DFT results

DFT-PBE gives rhombohedral Mo2RhCoAl4 (R-3m, rhombohedral) (at 12 GPa) a length of lattice vector a of 4.219 Å, a c of 20.63 Å, a density ρ of 7.233 g/cm³, a mean nearest-neighbor separation of 2.553 Å and an avg. NN distance at the Co site (14 neighbors) of 2.740 Å. PET-OMat-S (machine-learned potential) gives trigonal HfMoN2 (P-3m1, trigonal) (remark: without LO-TO splitting) a highest-frequency Γ mode without LO–TO splitting of 505 cm-1.